First-principles data

DFT-PBEsol run on Ga at the bcc Mo Σ9 (114)[1-10] symmetric tilt GB, solute concentration at the boundary of 1 atom/0.84 nm² (remark: only its sign in r2SCAN was checked against measurements) finished: Rice-Wang strengthening energy per solute atom (positive = strengthening, negative = embrittling), solute in its most stable site on either fracture surface = -1.13 eV
DFT-r2SCAN run on Ru at the Σ5 (001) twist boundary in face-centred cubic Ir, solute concentration at the boundary of 1 atom/0.74 nm² (remark: only its sign was checked against measurements) finished: Rice-Wang strengthening energy per solute atom (positive = strengthening, negative = embrittling), solute in its most stable site on either fracture surface = -0.02 eV, change in the Griffith work of interfacial separation due to the solute (most stable site on either fracture surface) = 0.00 J/m2